Calculated properties

- TaW2SnS8 [Imm2], neutral F interstitial, 24-atom cell, from the pure elements: r2SCAN+rVV10 (remark: doubtful: the cells may differ in a second way, such as a distortion that only some of them made, so their differences needn't come from the stated change) formation energy -1.9 eV
- β-Al2TiO5 [Cmcm], Cr substituting for Ti, 1 in 6: DD-r2SCANH calculated widest gap near the Fermi level 4.377 eV, calculated gap between filled and empty levels 4.377 eV, net spin moment of the cell 2 μB, largest spin moment on one atom 1.760 μB